Computed values

Calculations on a Ga atom (neighbours O at 1.87, 1.91, 1.98 and 2.00 Å; H at 1.68 Å; nearest metal Ga at 2.88 Å; 1.68 Å from the defect) at an O vacancy holding one H (charge +1; as H on metal; the missing O was bonded to 2 Ga and 1 Zn; nearest metals Ga at 1.7 Å, Zn at 1.8 Å, Ga at 3.0 Å, Zn at 3.3 Å and Ga at 3.5 Å) in amorphous Ga-Zn mixed oxide with a molar Ga-to-Zn ratio of 2:1 with r2SCAN (remark: not checked against measurements; a learned potential made the glass; without the cell's charged background, about 0.2 eV higher per unit of positive charge; with the core hole its sign may differ) yield a Ga 1s binding energy shift in the initial-state approximation, relative to the Ga mean in the pristine film of 0.29 eV and a Ga 1s BE shift (initial state only, same atom, defective minus pristine) of 0.40 eV. With HSE06, we obtain for a F_i-Mg_Si pair in 4H-SiC (4H polytype, charge 0, spin 1/2, on the quasi-cubic site of Si, about Cs symmetry, nucleus: C with 4 Si at 1.87 to 1.90 Å, 2.8 Å from the atom with the most spin, mean of 2 alike) an A(¹³C) principal value (smallest in magnitude) of 7.94 MHz, a ¹³C hyperfine tensor eigenvalue with the second-largest absolute value of 8.05 MHz, a ¹³C hyperfine tensor eigenvalue with the largest absolute value of 24.5 MHz and a core spin-polarisation contribution to the ¹³C Fermi contact term of -5.72 MHz. With r2SCAN+rVV10//rev-vdW-DF2, we obtain for C2H5 adsorbed on Rh(111) with an I precoverage of 5.0 nm⁻² (1.01 nm² of surface per periodic cell) (remark: the same calculation in rev-vdW-DF2 missed its lab check on clean surfaces; the slab's lower magnetic state isn't used) a ΔE_form (ref. CH4(g) and H2(g)) of 1.57 eV and a change in adsorbate binding energy from the clean surface (positive = weakened, negative = strengthened) of 0.62 eV. With r2SCAN+rVV10, we obtain for the reaction O-Y(MeCp)2* + O3 → O-Y(MeCp)(MeCpO3)* (oxidant's insertion; following O-H* + Y(MeCp)3 → O-Y(MeCp)2* + MeCpH; the grafted Y is bonded to one O and one OH of the surface) on silanol-terminated SiO2(101) in the α-cristobalite structure, αOH = 4.9 OH/nm² (single silanols only) (cell cross-section 1.63 nm² parallel to the surface) (remark: an electron probably moves on adsorption; its electronic state is in doubt; the surface has already gained unpaired spins) a ΔE_ZPE of the intrinsic activation barrier (adsorbed state → TS) of 0.04 eV and a ZPE shift of the initial-state adsorption energy (before reaction) of 0.02 eV. With r2SCAN ΔSCF on r2SCAN+rVV10 geometries, we obtain for a V atom (in Cl2OV; bonded to O and 2 Cl, and to Si of the surface) of the adsorbed product of the step Si-H* + VOCl3 → Si-VOCl2* + HCl on Si(100)-(2×1) with two H atoms per dimer, one at each end (at a coverage of 0.85/nm²) (remark: its lab check passed, but had no case like this; its calibration, in a metal, may not carry over; the product may have lower forms; less sure, as electrons probably drifted into a level that the hole pulls down; less sure for a transition metal in a compound) a binding energy Eb of the vanadium 2p3/2 level with respect to the vacuum level of the surface without adsorbates (calibrated to one measured line) of 519.79 eV. Calculations on Nb_Zn in MgZn7Se8 [No. 216] (ordered alloy, Wyckoff position 4b, coordinated by 4 Se at an average distance of 2.47 Å) with r2SCAN with HSE06 band edges (remark: a further charge may be stable) yield a lowest stable defect charge state of 0.00 e. With transition-state theory on rev-vdW-DF2//r2SCAN+rVV10, we obtain for the etch step *AsH2 + *AsH → *As + AsH3(g) (AsH3 forming from AsH2 and a neighbouring AsH; once the site has reacted with 3 HCl) on pristine GaAs(110) (computational cell spanning 1.35 nm² in the surface plane) (remark: not checked against measurements; the initial surface may have a lower form; the products lie above the transition state) a lg(k/s⁻¹) for surmounting the energy barrier at 25 °C of -8.8, a lg(k/s⁻¹) for surmounting the energy barrier at 250 °C of 1.0 and a lg(k/s⁻¹) for surmounting the energy barrier at 600 °C of 6.2. Calculations on an O atom (bonded to 4 In; 2.55 Å from the defect) at interstitial H (charge -1; as a hydroxyl; nearest metals Ga at 2.5 Å, In at 2.7 Å, In at 2.9 Å, In at 2.9 Å and In at 3.0 Å) in a-In–Ga–Zn–O with cation ratio In:Ga:Zn = 3:2:1 with HSE06 on r2SCAN geometries (remark: such values missed their lab check; a learned potential made the glass; it may ionize in a larger cell; metals trap two of the electrons, and in HSE06 such forms are almost never as stable as charge +1; includes a lasting rearrangement of the glass) yield a ¹⁷O quadrupole coupling C_Q (eQV_zz/h) of -3.19 MHz. With harmonic transition-state theory on rev-vdW-DF2, we obtain for the reaction Ru(CH2CHCH2)2(cod)* → Ru(CH2CHCH2)2* + cod* on Ru(0001) precovered with 7.5 NH per nm² (1.59 nm² cell, cod: 1,5-cyclooctadiene) (remark: this method missed its lab check on clean surfaces' barriers; the layer has a lower arrangement that the search missed; may be too fast, as any rise to the separated fragments isn't counted) a 200 °C forward rate constant, log10(k/s⁻¹) of -9.1, a 300 °C forward rate constant, log10(k/s⁻¹) of -4.6, a 400 °C forward rate constant, log10(k/s⁻¹) of -1.5 and a common logarithm of the reaction probability per surface collision from the gas phase at 300 °C, layer blocking not included of -15.1. With DD-PBE0 on HSE06 geometries, we obtain for a W_Hf-Si_Hf pair in HfZrO4 [No. 7] (polar orthorhombic phase, Hf and Zr in alternate (001) planes, charge -1, spin 3/2, about C1 symmetry, nucleus: Hf with 7 O at 2.04 to 2.31 Å, 3.44 Å from the atom with the most spin) a site spin magnetisation (Voronoi-cell integration) of 0.007 electrons. With r2SCAN+rVV10, we obtain for the reaction Me* → CH2* + H* (ligand's decomposition on a metal; following CH4 → Me* + H) on clean copper (111) surface (cell cross-section 0.88 nm² parallel to the surface) a TS bond length of the C–H bond that is cleaved of 1.82 Å and a lower bound on the imaginary mode frequency at the first-order saddle point of 982 cm⁻¹. With r2SCAN+rVV10, we obtain for the band of the rock of CH3 bonded to N (mixed with the antisymmetric deformation of CH3 bonded to N; the highest in wavenumber of 3 such; 4 modes per cell) at the reacting site after the step Hf(NMe2)4 → Hf(NMe2)3* + NMe2* on bare GaN(10-10) (1.0 nm² cell) (remark: the product may have lower forms) a relative contribution of the named vibration to the band of 72 %. Calculations on an Y_Al-Ga_Al pair in α-Al2O3 [No. 167] (charge +1, spin 1/2, about C1 symmetry, nucleus: Al with 6 O at 1.80 to 2.02 Å, 2.0 Å from the atom with the most spin) with PBEsol on HSE06 geometries yield a ²⁷Al quadrupolar coupling constant of 4.56 MHz and a site spin magnetisation (Voronoi-cell integration) of -0.004 electrons. Calculations on the close-packed B-type step (triangular microfacet) on the (111) surface of Ni [No. 225] (no reconstruction, monolayer-high, from the (775) vicinal surface with 13.4 Å wide terraces) with RPBE on rescaled PBEsol geometries (remark: the same calculation in r2SCAN+rVV10 missed its lab check) yield a step energy per repeat unit along the edge of 328 meV and a step energy per unit length of 130.5 meV/Å. With DD-RSH-CAM, we obtain for Ti_Ga in Ga3AlP4 [No. 215] (atomically ordered alloy) (remark: this method missed its lab check on levels) a ZPL for capture of a valence-band hole (initial charge state -1) of 1.75 eV, a Franck–Condon relaxation energy on hole trapping by the -1 charge state of 0.14 eV, a ⟨ħω⟩ (h⁺ capture, initial q = -1) of 40 meV, a lower-bound Huang-Rhys factor for capture of a hole by the defect with charge -1 of 3.4, a classical barrier for nonradiative hole capture in charge state -1 of 4.78 eV and a luminescence band maximum for radiative capture of a hole by the defect with charge -1 of 1.62 eV. Calculations on the elementary step Ir(hfac)(CO)2* → Ir(CF3C(O)CC(CF3)O)(CO)2* + H* on B-precovered Ir(111) (23.0 B/nm²) (1.61 nm² cell, hfac: hexafluoroacetylacetonate) with harmonic transition-state theory on rev-vdW-DF2 (remark: this method missed its lab check on clean surfaces' barriers; the surface itself rearranges; the layer rearranges into a higher form than its reference, and a lower one may exist; the layer has a lower arrangement that the search missed; the search may have missed a lower arrangement of the layer; may be too fast, as any rise to the separated fragments isn't counted) yield a 200 °C forward rate constant, log10(k/s⁻¹) of -6.2, a 300 °C forward rate constant, log10(k/s⁻¹) of -2.7 and a 400 °C forward rate constant, log10(k/s⁻¹) of -0.2. With PBEsol on r2SCAN geometries, we obtain for Bi on Al's site in Al3Sc [Pm-3m] (rich limits set by the pure elements or spontaneous vacancies, ignoring other compounds) (remark: not checked against measurements) a heat of solution of bulk bismuth at the Al-rich limit of 1.53 eV and a heat of solution of bulk bismuth at the Sc-rich limit of 0.90 eV. With HSE06, we obtain for C on Si's site in beta-Si3N4 [P63/m] (net spin 0 μB at charge -2 and 1 μB at charge -3) (remark: one charge is never the lowest (negative U); one vibration describes it poorly; from an extrapolated curve; such barriers missed their lab check, and real ones can be far lower) a Marcus barrier for electron capture in charge state -2 of 0.40 eV. Calculations on O_i migration in Nb4N3 [No. 139] (at rest O takes a site of N and pushes that atom out, at the highest saddle for diffusion within the (001) plane, O next to 6 Nb, host N displaced off the lattice sites) with r2SCAN (remark: rough, from a coarse k-mesh) yield a V_rel of 9.4 Å³. With r2SCAN, we obtain for a single layer of SnS-type SnGeSSe with Ge and Se in the upper sublayer and Sn and S in the lower sublayer (fixed-lattice uniform reversal) (remark: not checked against measurements) an energy barrier ΔE for ferroelectric switching of 356.66 meV per 4-atom cell. Calculations on a surface O atom (bonded to H and Zn, and to Zn of the adsorbate; donating an H bond to O; 0.7 Å above the adsorbate-free surface's top heavy atom) beside the adsorbed product of the step O-ZnMe* + H2O → O-Zn(OH)* + CH4 (earlier: ZnMe2 binds at O-H and loses Me as CH4) on hydroxyl-covered wurtzite-type ZnO(0001) bearing 5.6 bridge-bonded OH groups per square nanometer (at a coverage of 0.92/nm²) with r2SCAN ΔSCF on r2SCAN+rVV10 geometries (remark: its lab check passed, but had no case like this; the slab has an unscreened polarization field; the slab's own field lowers the top's lines by roughly 0.2 eV against the substrate's; the product may have lower forms) yield a binding energy Eb of the oxygen 1s level with respect to the vacuum level of the surface without adsorbates (calibrated to one measured line) of 534.58 eV, an O 1s binding energy shift relative to the substrate peak of 1.30 eV and an O 1s initial-state shift vs. the substrate line of 0.21 eV. With r2SCAN ΔSCF on r2SCAN+rVV10 geometries, we obtain for a surface Pt atom (bonded to 9 Pt, and to Si of the adsorbate; 0.2 Å above the adsorbate-free surface's top heavy atom; one of 4 alike) beside reacted Si2Cl6 (split into Cl3Si (on Pt), Cl2Si (on Pt) and Cl (on Pt)) on bare Pt(111) slab (at a coverage of 0.94/nm²) (remark: its lab check passed, but had no case like this; other products may be lower) a binding energy of the Pt 4f7/2 photoemission line (zero at the Fermi level, calibrated using one measured line) of 71.48 eV, a Pt 4f7/2 binding energy shift relative to the substrate peak of 0.41 eV, a Pt 4f7/2 initial-state shift vs. the substrate line of -0.05 eV and a final-state term of ΔEB(Pt 4f7/2) relative to the substrate peak of 0.46 eV. With r2SCAN+rVV10//rev-vdW-DF2, we obtain for SiH3CH3 adsorbed on Co/Si-terminated CoSi2(110) (remark: the same calculation in rev-vdW-DF2 missed its lab check on binding energies; some starts fell apart, so it may be short-lived) a harmonic-oscillator adsorption free energy at 10 Pa, 200 °C of 0.67 eV, a harmonic-oscillator adsorption free energy at 10 Pa, 300 °C of 0.87 eV and a harmonic-oscillator adsorption free energy at 10 Pa, 400 °C of 1.07 eV. Calculations on one Ar atom in ZrSiO4 glass (at one cell's bottleneck, in a ring of 3 Zr, 3 Si and 6 O atoms, centred 0.77 Å from the nearest atom of the undisturbed glass, closest contact Ar to O 2.54 Å) with PBE0-D3(BJ) on r2SCAN+rVV10 geometries (remark: not checked against measurements; a learned potential made the glass; bonds of the glass change) yield an overall permeation barrier along the optimal minimum-energy path (MEP) through the glass, referenced to the isolated gas species of 3.80 eV and a migration energy Em (deepest site to the peak of the lowest-barrier path across the glass) of 3.32 eV.